{"compound": "CrMo3C2N2(11-20)", "space_group": "P3m1, no. 156", "system": "film 5.6 angstroms in thickness", "method": "r2SCAN", "E_surf [J/m2]": 2.82}
{"compound": "Ir2RhAl8", "space_group": "Immm", "system": "(001) surface, 5.7 Å film", "method": "LDA", "remark": "doubtful: it includes the strain energy of another functional's geometry", "E_surf [J/m2]": 2.07}
{"compound": "Pd3AgZn(001)", "space_group": "C2/m, no. 12", "system": "film 14.1 angstroms in thickness", "method": "r2SCAN", "E_surf [J/m2]": 1.45}
{"compound": "NbIr4Al5", "space_group": "P4/mmm", "system": "(110) surface, 8.4 Å film", "method": "SevenNet-l3i5 (machine-learned potential)", "E_surf [J/m2]": 1.63}
{"compound": "UCu2Ge2", "space_group": "I4/mmm", "system": "(100) surface, 6.0 Å film", "method": "CHGNet 0.3.0 (machine-learned potential)", "E_surf [J/m2]": 0.97}
{"compound": "CsReF6(11-20)", "space_group": "R-3, no. 148", "system": "film 12.1 angstroms in thickness", "method": "SevenNet-l3i5+D3(BJ) (machine-learned potential)", "E_surf [J/m2]": 0.24}
{"compound": "CsAuF6(11-20)", "space_group": "R-3m, no. 166", "system": "film 16.1 angstroms in thickness", "method": "PET-MAD-S 1.6 (machine-learned potential)", "E_surf [J/m2]": 0.09}
{"compound": "MgTi(101)", "space_group": "P4/nmm, no. 129", "system": "film 8.2 angstroms in thickness", "method": "HSE06", "remark": "doubtful: it includes the strain energy of another functional's geometry", "E_surf [J/m2]": 1.48}
{"compound": "HfTiMoCu", "space_group": "P4mm", "system": "(110) surface, 6.9 Å film", "method": "HSE06", "remark": "doubtful: it includes the strain energy of another functional's geometry", "E_surf [J/m2]": 2.13}
{"compound": "LiFeSn2O6(001)", "space_group": "C2/c, no. 15", "system": "film 5.5 angstroms in thickness", "method": "HSE06", "remark": "not the ground state", "E_surf [J/m2]": 1.08}
{"compound": "Ca3VN3(001)", "space_group": "Cmcm, no. 63", "system": "film 7.5 angstroms in thickness", "method": "PBEsol", "E_surf [J/m2]": 0.93}
{"compound": "MoIr5", "space_group": "C2/m", "system": "(100) surface, 12.2 Å film", "method": "r2SCAN", "E_surf [J/m2]": 3.12}
{"compound": "Nb4W3(0001)", "space_group": "R-3m, no. 166", "system": "film 19.4 angstroms in thickness", "method": "r2SCAN+SOC", "E_surf [J/m2]": 3.33}
{"compound": "CdSiN2(110)", "space_group": "I-42d, no. 122", "system": "film 6.7 angstroms in thickness", "method": "HISS+SOC", "remark": "doubtful: it includes the strain energy of another functional's geometry", "E_surf [J/m2]": 2.03}
{"compound": "Y2ZnIn(110)", "space_group": "Fm-3m, no. 225", "system": "film 10.3 angstroms in thickness", "method": "HSE06", "remark": "doubtful: it includes the strain energy of another functional's geometry", "E_surf [J/m2]": 1.08}
{"compound": "TiVAl2(100)", "space_group": "I4/mmm, no. 139", "system": "film 9.6 angstroms in thickness", "method": "r2SCAN+D3(BJ)-ATM", "E_surf [J/m2]": 2.16}
{"compound": "Ag2SnSe2Te(010)", "space_group": "Cmc21, no. 36", "system": "film 7.5 angstroms in thickness", "method": "r2SCAN", "E_surf [J/m2]": 0.14}
{"compound": "In2SbBi(110)", "space_group": "I-42d, no. 122", "system": "film 7.0 angstroms in thickness", "method": "SCAN", "remark": "doubtful: it includes the strain energy of another functional's geometry", "E_surf [J/m2]": 0.43}
{"compound": "ordered NbW0.5Mo0.5(110)", "space_group": "F-43m, no. 216", "system": "film 6.8 angstroms in thickness", "method": "r2SCAN", "E_surf [J/m2]": 2.84}
{"compound": "CoFe", "space_group": "Cmme", "system": "(010) surface, 5.9 Å film", "method": "PBEsol", "E_surf [J/m2]": 2.64}
{"compound": "Sc2Cr2CSi2", "space_group": "C2/m", "system": "(100) surface, 4.2 Å film", "method": "r2SCAN", "remark": "doubtful: the cell isn't fully relaxed", "E_surf [J/m2]": 2.26}
{"compound": "BaSiTe3(100)", "space_group": "P-1, no. 2", "system": "film 16.9 angstroms in thickness", "method": "MACE-MPA-0+D3(BJ) (machine-learned potential)", "E_surf [J/m2]": 0.26}
{"compound": "ScTaO4", "space_group": "Pmn21", "system": "(100) surface, 7.8 Å film", "method": "HSE06", "E_surf [J/m2]": 0.55}
{"compound": "ScInMnSe3", "space_group": "Cmcm", "system": "(110) surface, 7.4 Å film", "method": "PET-OMat-S (machine-learned potential)", "remark": "not the ground state", "E_surf [J/m2]": 0.35}
{"compound": "ZrTaC(110)", "space_group": "C2/m, no. 12", "system": "film 12.1 angstroms in thickness", "method": "AM05", "remark": "doubtful: it includes the strain energy of another functional's geometry", "E_surf [J/m2]": 2.98}
{"compound": "PtPd2Au(11-20)", "space_group": "C2/m, no. 12", "system": "film 6.9 angstroms in thickness", "method": "HSE06", "remark": "doubtful: it includes the strain energy of another functional's geometry", "E_surf [J/m2]": 1.46}
{"compound": "InAlAsSb(11-20)", "space_group": "P3m1, no. 156", "system": "film 6.5 angstroms in thickness", "method": "PBEsol", "E_surf [J/m2]": 0.49}
{"compound": "Mg4Rh2PtAu(10-10)", "space_group": "R-3m, no. 166", "system": "film 6.4 angstroms in thickness", "method": "BEEF-vdW", "remark": "doubtful: it includes the strain energy of another functional's geometry", "E_surf [J/m2]": 1.51}
{"compound": "CuPbF6(11-20)", "space_group": "R-3, no. 148", "system": "film 10.8 angstroms in thickness", "method": "PET-OMat-S (machine-learned potential)", "E_surf [J/m2]": 0.49}
{"compound": "YAlC(110)", "space_group": "Cmcm, no. 63", "system": "film 13.0 angstroms in thickness", "method": "HISS", "remark": "doubtful: it includes the strain energy of another functional's geometry", "E_surf [J/m2]": 2.35}
{"compound": "RbLiCl2", "space_group": "Cmcm", "system": "(100) surface, 6.1 Å film", "method": "HSE06", "E_surf [J/m2]": 0.24}
{"compound": "La3Ga3Ge", "space_group": "Imm2", "system": "(010) surface, 6.6 Å film", "method": "SevenNet-0 (machine-learned potential)", "E_surf [J/m2]": 0.86}